Simulation summary

Experimentally, TiAl3 (I4/mmm) has a formation enthalpy of -0.369 eV/atom. We ran r²SCAN on L12 TiAl3 in #221 and found that its formation energy from the elements is -0.42 eV/atom.
We ran TM on Sc4NiCu3 in #123 and found that its volume per atom is 16.4 Å³ per atom.
We ran r2SCAN+rVV10 on Li2CaSe2 in #164 and found that its electron band mass is 0.62 m_0.
We ran PET-MAD-S 1.6 (machine-learned potential) on CGe9Si2 in #156 and found that its elastic stiffness constant C44 is 40.83 GPa, its Poisson's ratio (Voigt–Reuss–Hill average) is 0.242, its Vickers hardness (empirical model) is 7.359 GPa, its speed of sound (longitudinal, polycrystalline) is 5.424 km s⁻¹, its transverse acoustic velocity vT in polycrystalline form is 3.166 km s⁻¹ and its θD^el is 381.7 K.